DFT results

O vacancy in a-InGaZnO4 (168-atom sample no. 2) was studied in r²SCAN + transition-state theory (remark: a learned potential made the glass; not checked against measurements), where its log10 of the effective defect diffusivity in cm²/s at 100 °C, Fermi level at the conduction band minimum, including trapping at charge 0 equals -16.8, its log10 of the effective defect diffusivity in cm²/s at 200 °C, Fermi level at the conduction band minimum, including trapping at charge 0 equals -13.6, its log10 of the effective defect diffusivity in cm²/s at 300 °C, Fermi level at the conduction band minimum, including trapping at charge 0 equals -11.6 and its log10 of the effective defect diffusivity in cm²/s at 400 °C, Fermi level at the conduction band minimum, including trapping at charge 0 equals -10.2.